{"formula": "GeO6RuTl", "sg": "P312", "case": "99Ru Mössbauer resonance", "xc": "r²SCAN", "isomer shift at Ru nuclei with respect to a metallic Ru absorber [mm/s]": 0.08, "e²qQ for Ru [mm/s]": 0.18, "principal EFG component V_zz at the Ru site [×10²¹ V/m²]": 2.39, "ruthenium electric field gradient (EFG) asymmetry parameter": 0.19}
{"formula": "GdRu2SiP", "sg": "I4mm", "case": "99Ru Mössbauer spectrum", "xc": "r²SCAN", "isomer shift at Ru nuclei with respect to a metallic Ru absorber [mm/s]": -0.35, "e²qQ for Ru [mm/s]": 0.20, "principal EFG component V_zz at the Ru site [×10²¹ V/m²]": 2.64, "ruthenium electric field gradient (EFG) asymmetry parameter": 0.48}
{"formula": "AuCRuY2", "sg": "P4/mmm", "case": "99Ru Mössbauer resonance", "xc": "r²SCAN", "isomer shift at Ru nuclei with respect to a metallic Ru absorber [mm/s]": 0.00, "e²qQ for Ru [mm/s]": -2.31, "principal EFG component V_zz at the Ru site [×10²¹ V/m²]": -29.8, "ruthenium electric field gradient (EFG) asymmetry parameter": 0.00}
{"formula": "O5Ru2", "sg": "C2/c", "case": "99Ru Mössbauer resonance", "xc": "r²SCAN", "isomer shift at Ru nuclei with respect to a metallic Ru absorber [mm/s]": 0.03, "e²qQ for Ru [mm/s]": 0.22, "principal EFG component V_zz at the Ru site [×10²¹ V/m²]": 2.84, "ruthenium electric field gradient (EFG) asymmetry parameter": 0.84}